At the revPBE level, NbInBa2O6 (P4/mmm, #123) (+1% biaxial strain parallel to (001)) (remark: doubtful) shows a hole effective mass (harmonic mean over directions) of 0.677 m₀.